Calculated properties

β-Ga$_2$O$_3$, $\mathrm{Va_{Ga}}$-$\mathrm{Mg_{Ga}}$, on Ga bonded to 4 O at 1.84 Å on average and Ga bonded to 6 O at 2.00 Å on average, magnetization 2 μB per cell at charge -2 and 1 μB per cell at charge -3, not the lowest-energy form at charge -2 | DD-r2SCAN (remark: the pair isn't bound at some charges; an unsure charge correction; the host also self-traps holes; its two charges lie on unlike sites; such barriers missed their lab check, and real ones can be far lower) | Marcus-theory energy barrier to hole capture, initial charge -3 0.22 eV
anatase TiO2 (I41/amd), Cr on Ti's site, net spin 2 μB at charge +2 and 1 μB at charge +1 | HISS (remark: the same atoms are lower as another defect; the spin is unsure; other motions may carry the capture; such barriers missed their lab check, and real ones can be far lower) | nonradiative electron capture barrier in the Marcus approximation, charge state +2 before capture 0.47 eV
α-quartz SiO$_2$ (P3$_2$21), $\mathrm{Mg_{Si}}$-$\mathrm{F_{O}}$, total spin moment of 1 μB in the +2 charge state and 0 μB in the +1 charge state | r2SCAN meta-GGA (remark: it has rearranged away from the named sites; the spin is unsure; one charge would lose its carrier to a band; from an extrapolated curve; such barriers missed their lab check, and real ones can be far lower) | Marcus-theory energy barrier to hole capture, initial charge +1 0.45 eV
wurtzite GaN (P63mc), Mn on Ga's site next to S on N's site, net spin 3 μB at charge +2 and 4 μB at charge +1 | HSE06 hybrid DFT (remark: the pair isn't bound at some charges; such barriers missed their lab check, and real ones can be far lower) | nonradiative electron capture barrier in the Marcus approximation, charge state +2 before capture 2.37 eV | classical barrier for hole capture at charge state +1 (configuration-coordinate diagram) 0.03 eV | Marcus-theory energy barrier to hole capture, initial charge +1 0.03 eV
cuprite Cu$_2$O, $\mathrm{Cl_{O}}$ center, total magnetic moment 1 μB for q = 0 and 0 μB for q = -1, metastable configuration at q = 0 | HISS (remark: it has rearranged away from the named sites; one charge is never the lowest (negative U); one vibration describes it poorly; other motions may carry the capture; such barriers missed their lab check, and real ones can be far lower) | nonradiative electron capture barrier in the Marcus approximation, charge state 0 before capture 1.65 eV
4H-SiC (P63mc), Cl on C's site next to interstitial H, on the quasi-cubic site of C, net spin 0 μB at charge +2 and 1 μB at charge +1 | r2SCAN meta-GGA (remark: other motions may carry the capture; the carrier moves to other atoms on the way, and a lower barrier may exist; depends on the cell's size; such barriers missed their lab check, and real ones can be far lower) | nonradiative electron capture barrier in the Marcus approximation, charge state +2 before capture 0.04 eV
monoclinic ZrO$_2$, $\mathrm{Fe_{Zr}}$ center, total spin moment of 5 μB in the -1 charge state and 4 μB in the -2 charge state | DD-r2SCAN (remark: the host also self-traps holes; such barriers missed their lab check, and real ones can be far lower) | Marcus-theory energy barrier to hole capture, initial charge -2 2.29 eV
bixbyite In$_2$O$_3$ (Ia$\bar{3}$), $\mathrm{Te_{O}}$ center, total magnetic moment 0 μB for q = +6 and 1 μB for q = +5, metastable configuration at q = +6 | DD-r2SCAN (remark: it has rearranged away from the named sites; a lower state was found; one charge is never the lowest (negative U); an unsure charge correction; one vibration describes it poorly; the host also self-traps holes; from an extrapolated curve; such barriers missed their lab check, and real ones can be far lower) | Marcus-theory energy barrier to hole capture, initial charge +5 0.01 eV
diamond cubic Si, $\mathrm{Cl_{i}}$-$\mathrm{As_{Si}}$, total magnetic moment 1 μB for q = +1 and 0 μB for q = 0, metastable configuration at q = 0 | HSE06 hybrid DFT (remark: one charge is never the lowest (negative U); other motions may carry the capture; one vibration describes it poorly; such barriers missed their lab check, and real ones can be far lower) | Marcus-theory energy barrier to hole capture, initial charge 0 0.28 eV